formula & space group & method & result \\
\hline
monoclinic Al2CuAg & P2/m & r2SCAN meta-GGA & electronic density of states near the Fermi level (within about 0.2 eV) 0.298 states/eV per atom; Fermi velocity averaged over the Fermi surface 9.061 10⁵ m/s \\
tetragonal Ni2CaAs2 & I4/mmm & revTPSS & electronic density of states near the Fermi level (within about 0.2 eV) 0.478 states/eV per atom \\